LaN₄PZn₂ (space group I4̄2m, No. 121), CB electrons; HSE06 with spin–orbit coupling; Seebeck coefficient at 300 K (doping 1e+18 per cm³) -351 μV/K; Seebeck coefficient at 300 K (doping 1e+19 per cm³) -167 μV/K; Seebeck coefficient at 300 K (doping 1e+20 per cm³) -48 μV/K
BiInS₃ (space group P2₁/m, No. 11), valence-band holes; HSE06 with spin–orbit coupling; Seebeck coefficient at 300 K (doping 1e+18 per cm³) 658 μV/K; Seebeck coefficient at 300 K (doping 1e+19 per cm³) 460 μV/K; Seebeck coefficient at 300 K (doping 1e+20 per cm³) 263 μV/K; Seebeck coefficient at 300 K (doping 1e+21 per cm³) 83 μV/K
In₃S₅Tl (space group C2/m, No. 12), valence-band holes; r²SCAN with spin–orbit coupling; Seebeck coefficient at 300 K (doping 1e+18 per cm³) 610 μV/K; Seebeck coefficient at 300 K (doping 1e+19 per cm³) 412 μV/K; Seebeck coefficient at 300 K (doping 1e+20 per cm³) 214 μV/K; Seebeck coefficient at 300 K (doping 1e+21 per cm³) 62 μV/K
As₃Cd₂PSi₂ (space group C2, No. 5), CB electrons; r²SCAN with spin–orbit coupling; Seebeck coefficient at 300 K (doping 1e+18 per cm³) -273 μV/K; Seebeck coefficient at 300 K (doping 1e+19 per cm³) -141 μV/K; Seebeck coefficient at 300 K (doping 1e+20 per cm³) -86 μV/K; Seebeck coefficient at 300 K (doping 1e+21 per cm³) -46 μV/K
O₃PdSr₂ (space group Immm, No. 71), CB electrons; HSE06 with spin–orbit coupling; Seebeck coefficient at 300 K (doping 1e+18 per cm³) -605 μV/K; Seebeck coefficient at 300 K (doping 1e+19 per cm³) -408 μV/K; Seebeck coefficient at 300 K (doping 1e+20 per cm³) -213 μV/K; Seebeck coefficient at 300 K (doping 1e+21 per cm³) -48 μV/K
C₇H₆CuIN₄ (space group C2, No. 5), valence-band holes; HSE06 with spin–orbit coupling (remark: The holes are so heavy that they may hop rather than move in bands, which the calculation assumes); Seebeck coefficient at 300 K (doping 1e+18 per cm³) 674 μV/K; Seebeck coefficient at 300 K (doping 1e+19 per cm³) 476 μV/K; Seebeck coefficient at 300 K (doping 1e+20 per cm³) 278 μV/K; Seebeck coefficient at 300 K (doping 1e+21 per cm³) 86 μV/K
IrSiTa (space group Pnma, No. 62), CB electrons; HSE06 with spin–orbit coupling; Seebeck coefficient at 300 K (doping 1e+18 per cm³) -3 μV/K; Seebeck coefficient at 300 K (doping 1e+19 per cm³) -3 μV/K; Seebeck coefficient at 300 K (doping 1e+20 per cm³) -3 μV/K; Seebeck coefficient at 300 K (doping 1e+21 per cm³) -6 μV/K
Ag₂O₆TeZr (space group R3̄, No. 148), CB electrons; r²SCAN with spin–orbit coupling; Seebeck coefficient at 300 K (doping 1e+18 per cm³) -370 μV/K; Seebeck coefficient at 300 K (doping 1e+19 per cm³) -190 μV/K; Seebeck coefficient at 300 K (doping 1e+20 per cm³) -108 μV/K; Seebeck coefficient at 300 K (doping 1e+21 per cm³) -39 μV/K
Mg₅Pd₁₀Si₁₆ (space group F4̄3m, No. 216), valence-band holes; HSE06 with spin–orbit coupling; Seebeck coefficient at 300 K (doping 1e+18 per cm³) -77 μV/K; Seebeck coefficient at 300 K (doping 1e+19 per cm³) -77 μV/K; Seebeck coefficient at 300 K (doping 1e+20 per cm³) -76 μV/K; Seebeck coefficient at 300 K (doping 1e+21 per cm³) 50 μV/K
OPSbSr₄ (space group I4mm, No. 107), valence-band holes; HSE06 with spin–orbit coupling; Seebeck coefficient at 300 K (doping 1e+18 per cm³) 475 μV/K; Seebeck coefficient at 300 K (doping 1e+19 per cm³) 279 μV/K; Seebeck coefficient at 300 K (doping 1e+20 per cm³) 102 μV/K; Seebeck coefficient at 300 K (doping 1e+21 per cm³) 35 μV/K
Sr3ZnSb2O9 (space group P-3m1), electrons; r²SCAN with spin–orbit coupling; Seebeck coefficient at 300 K (doping 1e+18 per cm³) -312 μV/K; Seebeck coefficient at 300 K (doping 1e+19 per cm³) -135 μV/K; Seebeck coefficient at 300 K (doping 1e+20 per cm³) -36 μV/K
CuP₃Si₂ (space group Cc, No. 9), CB electrons; HSE06 with spin–orbit coupling; Seebeck coefficient at 300 K (doping 1e+18 per cm³) -446 μV/K; Seebeck coefficient at 300 K (doping 1e+19 per cm³) -254 μV/K; Seebeck coefficient at 300 K (doping 1e+20 per cm³) -112 μV/K; Seebeck coefficient at 300 K (doping 1e+21 per cm³) -34 μV/K
Ir₅Sb₅Ta₄ (space group I4̄, No. 82), CB electrons; r²SCAN with spin–orbit coupling (remark: The undoped crystal's own electrons and holes change the coefficient by 10 μV/K or more up to 10¹⁸ per cm³ at 900 K, and the second set's often at heavier doping and lower temperature too. Those values hang on the gap, and on giving electrons and holes the same relaxation time. HSE06 gives these bands a gap of 1.53 eV); Seebeck coefficient at 300 K (doping 1e+18 per cm³) -507 μV/K; Seebeck coefficient at 300 K (doping 1e+19 per cm³) -312 μV/K; Seebeck coefficient at 300 K (doping 1e+20 per cm³) -141 μV/K; Seebeck coefficient at 300 K (doping 1e+21 per cm³) -30 μV/K
cubic K₂O₃Sn₂, valence-band holes; r²SCAN with spin–orbit coupling; Seebeck coefficient at 300 K (doping 1e+18 per cm³) 321 μV/K; Seebeck coefficient at 300 K (doping 1e+19 per cm³) 143 μV/K; Seebeck coefficient at 300 K (doping 1e+20 per cm³) 41 μV/K
As₃Be₂PSn₂ (space group C2, No. 5), valence-band holes; r²SCAN with spin–orbit coupling (remark: The undoped crystal's own electrons and holes change the coefficient by 10 μV/K or more up to 10¹⁸ per cm³ at 900 K, and the second set's often at heavier doping and lower temperature too. Those values hang on the gap, and on giving electrons and holes the same relaxation time. r2SCAN usually makes a gap too narrow. HSE06 gives these bands a gap of 1.26 eV); Seebeck coefficient at 300 K (doping 1e+18 per cm³) 374 μV/K; Seebeck coefficient at 300 K (doping 1e+19 per cm³) 206 μV/K; Seebeck coefficient at 300 K (doping 1e+20 per cm³) 99 μV/K; Seebeck coefficient at 300 K (doping 1e+21 per cm³) 36 μV/K
CuSrTe₃Y (space group Cmcm, No. 63), CB electrons; r²SCAN with spin–orbit coupling (remark: The undoped crystal's own electrons and holes change the coefficient by 10 μV/K or more up to 10¹⁹ per cm³ at 900 K, and the second set's often at heavier doping and lower temperature too. Those values hang on the gap, and on giving electrons and holes the same relaxation time. r2SCAN usually makes a gap too narrow. HSE06 gives these bands a gap of 0.97 eV); Seebeck coefficient at 300 K (doping 1e+18 per cm³) -438 μV/K; Seebeck coefficient at 300 K (doping 1e+19 per cm³) -245 μV/K; Seebeck coefficient at 300 K (doping 1e+20 per cm³) -86 μV/K; Seebeck coefficient at 300 K (doping 1e+21 per cm³) -25 μV/K
FSY (space group P6₃/mmc, No. 194), CB electrons; r²SCAN with spin–orbit coupling; Seebeck coefficient at 300 K (doping 1e+18 per cm³) -565 μV/K; Seebeck coefficient at 300 K (doping 1e+19 per cm³) -368 μV/K; Seebeck coefficient at 300 K (doping 1e+20 per cm³) -180 μV/K; Seebeck coefficient at 300 K (doping 1e+21 per cm³) -55 μV/K
As₂LaP₃ (space group P2₁/m, No. 11), valence-band holes; r²SCAN with spin–orbit coupling (remark: The undoped crystal's own electrons and holes change the coefficient by 10 μV/K or more up to 10²⁰ per cm³ at 300 K, up to 10²⁰ at 600 K and up to 10²⁰ at 900 K, and the second set's often at heavier doping and lower temperature too. Those values, of which some even have their sign reversed, hang on the overlap, and on giving electrons and holes the same relaxation time. r2SCAN can close a real gap. HSE06 gives these bands a gap of 0.09 eV); Seebeck coefficient at 300 K (doping 1e+18 per cm³) 5 μV/K; Seebeck coefficient at 300 K (doping 1e+19 per cm³) 15 μV/K; Seebeck coefficient at 300 K (doping 1e+20 per cm³) 80 μV/K; Seebeck coefficient at 300 K (doping 1e+21 per cm³) 28 μV/K
Ge4Se3S (space group Pmn21), electrons; HSE06 with spin–orbit coupling; Seebeck coefficient at 300 K (doping 1e+18 per cm³) -474 μV/K; Seebeck coefficient at 300 K (doping 1e+19 per cm³) -284 μV/K; Seebeck coefficient at 300 K (doping 1e+20 per cm³) -139 μV/K; Seebeck coefficient at 300 K (doping 1e+21 per cm³) -50 μV/K
Ca₃Ga₂Ge₄O₁₄ (space group C2, No. 5), valence-band holes; r²SCAN with spin–orbit coupling (remark: The holes are so heavy that they may hop rather than move in bands, which the calculation assumes); Seebeck coefficient at 300 K (doping 1e+18 per cm³) 747 μV/K; Seebeck coefficient at 300 K (doping 1e+19 per cm³) 548 μV/K; Seebeck coefficient at 300 K (doping 1e+20 per cm³) 349 μV/K; Seebeck coefficient at 300 K (doping 1e+21 per cm³) 146 μV/K
AsRhS (space group Pca2₁, No. 29), valence-band holes; r²SCAN with spin–orbit coupling (remark: The undoped crystal's own electrons and holes change the coefficient by 10 μV/K or more up to 10¹⁸ per cm³ at 900 K, and the second set's often at heavier doping and lower temperature too. Those values hang on the gap, and on giving electrons and holes the same relaxation time. r2SCAN usually makes a gap too narrow. HSE06 gives these bands a gap of 1.83 eV); Seebeck coefficient at 300 K (doping 1e+18 per cm³) 610 μV/K; Seebeck coefficient at 300 K (doping 1e+19 per cm³) 413 μV/K; Seebeck coefficient at 300 K (doping 1e+20 per cm³) 224 μV/K; Seebeck coefficient at 300 K (doping 1e+21 per cm³) 79 μV/K
antiperovskite AuORb₃, CB electrons; r²SCAN with spin–orbit coupling (remark: The undoped crystal's own electrons and holes change the coefficient by 10 μV/K or more up to 10¹⁸ per cm³ at 300 K, up to 10²⁰ at 600 K and up to 10²⁰ at 900 K, and the second set's often at heavier doping and lower temperature too. Those values hang on the gap, and on giving electrons and holes the same relaxation time. r2SCAN usually makes a gap too narrow. HSE06 gives these bands a gap of 0.94 eV); Seebeck coefficient at 300 K (doping 1e+18 per cm³) -249 μV/K; Seebeck coefficient at 300 K (doping 1e+19 per cm³) -261 μV/K; Seebeck coefficient at 300 K (doping 1e+20 per cm³) -109 μV/K; Seebeck coefficient at 300 K (doping 1e+21 per cm³) -32 μV/K
K2Li(NH2)3 (space group P42/m), electrons; HSE06 with spin–orbit coupling; Seebeck coefficient at 300 K (doping 1e+18 per cm³) -410 μV/K; Seebeck coefficient at 300 K (doping 1e+19 per cm³) -219 μV/K; Seebeck coefficient at 300 K (doping 1e+20 per cm³) -72 μV/K
monoclinic SiP2O7 (space group P21/c), holes; r²SCAN with spin–orbit coupling (remark: The holes are so heavy that they may hop rather than move in bands, which the calculation assumes); Seebeck coefficient at 300 K (doping 1e+18 per cm³) 744 μV/K; Seebeck coefficient at 300 K (doping 1e+19 per cm³) 545 μV/K; Seebeck coefficient at 300 K (doping 1e+20 per cm³) 346 μV/K; Seebeck coefficient at 300 K (doping 1e+21 per cm³) 141 μV/K